DFT results

At the r²SCAN level, Zn3SnSe2Te2 [No. 38] shows a density of 5.501 g/cm³, a mean distance to the nearest neighbour of 2.561 Å, a lattice constant a of 4.178 Å, a lattice constant b of 9.579 Å, a lattice constant c of 10.98 Å and a mean distance from the Sn site to its 4 nearest neighbours of 2.913 Å.
According to r²SCAN, KSnSe3 [P-1] has a density of 4.069 g/cm³, a mean distance to the nearest neighbour of 2.680 Å, a lattice constant a of 6.991 Å, a lattice constant b of 7.056 Å, a lattice constant c of 8.110 Å and a mean distance from Se to its nearest neighbour of 2.500 Å.
According to GGA-PBEsol, WVO2 [No. 166] has a density of 10.61 g/cm³, a mean distance to the nearest neighbour of 2.009 Å, a lattice constant a of 2.709 Å, a lattice constant c of 19.71 Å and a mean distance from the W site to its 2 nearest neighbours of 2.045 Å.
At the r²SCAN level, InPdTiMg [No. 216] shows a density of 6.887 g/cm³, a mean distance to the nearest neighbour of 2.843 Å, a lattice constant a of 6.565 Å and a mean distance from the Ti site to its 8 nearest neighbours of 2.843 Å.
At the r²SCAN level, InLuC3N6 [No. 146] shows a density of 4.236 g/cm³, a mean distance to the nearest neighbour of 1.409 Å, a lattice constant a of 6.173 Å, a lattice constant c of 14.61 Å, a mean distance from Lu to its 6 nearest neighbours of 2.308 Å and a mean distance from In to its 6 nearest neighbours of 2.262 Å.
At the r²SCAN level, SnCo3Fe2 [No. 164] shows a density of 8.857 g/cm³, a mean distance to the nearest neighbour of 2.468 Å, a lattice constant a of 4.136 Å, a lattice constant c of 5.153 Å and a mean distance from the Sn site to its 8 nearest neighbours of 2.583 Å.
At the r²SCAN level, Ge4PbC3 [No. 156] shows a density of 6.786 g/cm³, a mean distance to the nearest neighbour of 1.991 Å, a lattice constant a of 3.530 Å, a lattice constant c of 12.10 Å and a mean distance from the Pb site to its 3 nearest neighbours of 2.245 Å.
At the r²SCAN level, InCuSTe [No. 24] shows a density of 5.496 g/cm³, a mean distance to the nearest neighbour of 2.450 Å, a lattice constant a of 5.865 Å, a lattice constant b of 5.912 Å, a lattice constant c of 11.78 Å and a mean distance from the Cu site to its 4 nearest neighbours of 2.463 Å.
At the r2SCAN+rVV10 level, ReWSSe3 [No. 31] shows a density of 8.906 g/cm³, a mean distance to the nearest neighbour of 2.442 Å, a lattice constant a of 3.225 Å, a lattice constant b of 5.705 Å, a lattice constant c of 12.95 Å and a mean distance from the Re site to its 6 nearest neighbours of 2.492 Å.
At the GGA-PBEsol level, VMgCl6 [No. 148] shows a density of 2.811 g/cm³, a mean distance to the nearest neighbour of 2.322 Å, a lattice constant a of 6.018 Å, a lattice constant c of 16.27 Å and a mean distance from the V site to its 6 nearest neighbours of 2.296 Å.
According to r²SCAN, Sn2AgCu3Y4 [No. 8] has a density of 6.758 g/cm³, a mean distance to the nearest neighbour of 2.738 Å, a lattice constant a of 8.695 Å, a lattice constant b of 7.287 Å, a lattice constant c of 7.248 Å and a β of the conventional cell of 107.4 °.
At the r²SCAN level, ScLaO3 [No. 187] shows a density of 4.131 g/cm³, a mean distance to the nearest neighbour of 2.221 Å, a lattice constant a of 5.979 Å, a lattice constant c of 3.011 Å and a mean distance from the Sc site to its 6 nearest neighbours of 2.174 Å. In experiments on ScLaO3 (perovskite, Pnma), the density is 5.786 g/cm³ (from unit-cell volume).
According to r²SCAN, GaPtGe [No. 216] has a density of 10.54 g/cm³, a mean distance to the nearest neighbour of 2.584 Å, a lattice constant a of 5.968 Å and a mean distance from the Pt site to its 8 nearest neighbours of 2.584 Å.
At the r²SCAN level, CuBaGe [No. 187] shows a density of 5.826 g/cm³, a mean distance to the nearest neighbour of 2.799 Å, a lattice constant a of 4.238 Å, a lattice constant c of 5.012 Å and a mean distance from the Ba site to its 12 nearest neighbours of 3.502 Å.
According to r²SCAN, ordered Mg0.25Hg0.75Se [No. 221] has a density of 8.491 g/cm³, a mean distance to the nearest neighbour of 2.845 Å, a lattice constant a of 5.690 Å, a mean distance from Mg to its 6 nearest neighbours of 2.845 Å and a mean distance from Hg to its 6 nearest neighbours of 2.845 Å.
At the r²SCAN level, CoInO4 [P21/c] shows a density of 6.216 g/cm³, a mean distance to the nearest neighbour of 1.874 Å, a lattice constant a of 5.434 Å, a lattice constant b of 4.687 Å, a lattice constant c of 5.251 Å and a β of the conventional cell of 108.2 °.